Simulation summary

Q: What does optB88-vdW//r²SCAN+rVV10 give for the reaction Hf(MeCp)2Me(OMe) → C14H19HfO* + H* (by C-H scission; Hf(MeCp)2Me(OMe) = methoxo(methyl)bis(methylcyclopentadienyl)hafnium) on clean Ru(0001) surface (1.01 nm² cell) (remark: r2SCAN+rVV10 missed its lab check on barriers; crowded by its periodic images; other bonds change too; the adsorbed molecule has a nearly broken bond)?
A: The energy barrier with respect to the adsorbed state is 0.16 eV.

Q: What does r²SCAN+rVV10 give for the reaction O-H* + CoCp(CO)2 → O-Co(CO)2* + CpH (CoCp(CO)2 = dicarbonyl(cyclopentadienyl)cobalt) at a full inhibitor layer of acetic acid (bound by AcOH + OH* → C2H3O2* + H2O; 0.7 per nm²) on methylated amorphous SiO2 (a model of SiOCH), with 2.8 Si-CH3 and 1.4 OH per nm² (1.45 nm² cell) (remark: one patch of a glass that a learned potential made; the slab may have a lower form)?
A: The partial charge of the reacting O atom at the transition state from Bader analysis is -1.45 e, the partial charge of the reacting H atom at the transition state from Bader analysis is 0.40 e, the partial charge of the reacting Co atom at the transition state from Bader analysis is 0.84 e and the partial charge of the reacting C atom at the transition state from Bader analysis is -0.15 e.

Task: estimate the transition-state theory on optB88-vdW//r²SCAN+rVV10 result for WF6 adsorbed on a full inhibitor layer of acetylacetone (enol) (bound by Hacac → C5H7O2* + ½ H2; 2.7 per nm²) on bare W(110) (1.48 nm² cell) (remark: not checked against measurements; the adsorbed precursor is ionized, so this holds only at about one per cell; with estimated vibrations).
Answer: Arrhenius activation energy of molecular desorption at 400 °C 0.69 eV, 250 °C rate constant for desorption as the intact molecule, as log10(k/s⁻¹) 8.8, 400 °C rate constant for desorption as the intact molecule, as log10(k/s⁻¹) 10.3 and 550 °C rate constant for desorption as the intact molecule, as log10(k/s⁻¹) 11.3

Q: What does transition-state theory on rev-vdW-DF2//r²SCAN+rVV10 give for the reaction [C2H6N]* + WCl5 → Cl* + [C2H6N]WCl4* at a full inhibitor layer of bis(dimethylamino)dimethylsilane (bound by SiMe2(NMe2)2 → SiC4H12N* + C2H6N*; 1.1 per nm²) on clean TiN(100) surface (1.78 nm² cell, gas at 10 Pa) (remark: not checked against measurements; from a constrained structure, not a true saddle; its electronic state is in doubt; no saddle was found; with estimated vibrations)?
A: The log10 of the reactive sticking probability at 400 °C is 0.0.

Task: estimate the HSE06-D3(BJ)//r²SCAN+rVV10 result for an inhibitor layer of (dimethylamino)dimethyl(octyl)silane (bound by SiMe2(nOct)(NMe2) + H* → SiC10H23* + C2H7N) on a-HfO2 (6.7 OH/nm²) (1.19 nm² cell) (remark: r2SCAN+rVV10 missed its lab check on layers' densities and losses; one patch of a glass that a learned potential made; sensitive to the site; this layer may not form).
Answer: θ_sat, until sites run out or further molecules gain over 1.0 eV less than the first 1.7 molecules per nm²

Q: What does transition-state theory on optB88-vdW//r²SCAN+rVV10 give for the reaction Ru(EtCp)2 → Ru(EtCp)* + EtCp* (Ru(EtCp)2 = bis(ethylcyclopentadienyl)ruthenium) on clean Cu(100) surface (1.01 nm² cell, gas at 10 Pa) (remark: r2SCAN+rVV10 missed its lab check on sticking probabilities; crowded by its periodic images; with estimated vibrations)?
A: The log10 of the site-normalized net reaction rate in s⁻¹ at 150 °C, with competing channels neglected is -10.4, the log10 of the site-normalized net reaction rate in s⁻¹ at 250 °C, with competing channels neglected is -8.6, the log10 of the site-normalized net reaction rate in s⁻¹ at 350 °C, with competing channels neglected is -7.3 and the log10 of the site-normalized net reaction rate in s⁻¹ at 450 °C, with competing channels neglected is -6.3.

Q: What does transition-state theory on r²SCAN+rVV10 give for the reaction C2H5* + H2 → C2H6 + H* at a full inhibitor layer of iodoethane (bound by EtI → C2H5* + I*; 2.6 per nm²) on clean Mo(110) surface (1.54 nm² cell, gas at 10 Pa) (remark: this method missed its lab check on layers' densities and losses)?
A: The activation energy from the local Arrhenius slope for gaseous product desorption at 250 °C is 0.22 eV, the log10 of the prefactor of desorption of the gaseous product in s⁻¹ at 250 °C is 13.6 and the log10(k_des/s⁻¹) of the gaseous product at 250 °C is 11.4.

Q: What does transition-state theory on r²SCAN+rVV10 give for the reaction Ru(acac)2(CO)2 → Ru(acac)2(CO)* + CO* (Ru(acac)2(CO)2 = bis(acetylacetonato)dicarbonylruthenium) on clean Pt(111) surface (1.67 nm² cell, gas at 10 Pa) (remark: this method missed its lab check on sticking probabilities; the adsorbed molecule has a nearly broken bond; the product can fall back, so it assumes a further step that takes 1 s; with estimated vibrations)?
A: The log10 of the site-normalized net reaction rate in s⁻¹ at 150 °C, with competing channels neglected is 2.6, the log10 of the site-normalized net reaction rate in s⁻¹ at 250 °C, with competing channels neglected is 3.8, the log10 of the site-normalized net reaction rate in s⁻¹ at 350 °C, with competing channels neglected is 3.4 and the log10 of the site-normalized net reaction rate in s⁻¹ at 450 °C, with competing channels neglected is 2.9.